First-principles data

## bare monoclinic-phase HfO2 (001) substrate, surface Hf atom (bonded to 6 O, and to Cl of the adsorbate; 1.1 Å below the adsorbate-free surface's top heavy atom) beside intact adsorbed TiCl4, coverage 0.95 × 10¹⁴ cm⁻²
PBEsol ΔSCF on r2SCAN+rVV10 geometries results
remark: its lab check passed, but had no case like this; the surface is metastable, as it has a lower form; its calibration, in a metal, may not carry over; at best metastable, as a reacted form is lower; less sure for a transition metal in a compound
Hf 4f7/2 BE (vs. E_vac of the adsorbate-free surface, one-point calibration to experiment): 22.16 eV